{"formula": "IrCo", "sg": "R-3m", "case": "-2.4% (0001) biaxial strain", "xc": "GGA-PBEsol", "a [angstrom]": 2.572, "c-axis lattice parameter [angstrom]": 12.57, "mass per unit volume [g/cc]": 17.38, "nearest-neighbor distance averaged over all atoms [angstrom]": 2.567, "minimum first-shell distance around Ir [angstrom]": 2.567, "longest center-to-vertex distance in the Ir coordination polyhedron [angstrom]": 2.572}
{"formula": "Ti2N2ClBr", "sg": "Pmm2", "xc": "PBE+D3(BJ)", "a [angstrom]": 3.298, "unit cell dimension b [angstrom]": 3.929, "c-axis lattice parameter [angstrom]": 8.005, "mass per unit volume [g/cc]": 3.828, "nearest-neighbor distance averaged over all atoms [angstrom]": 2.174}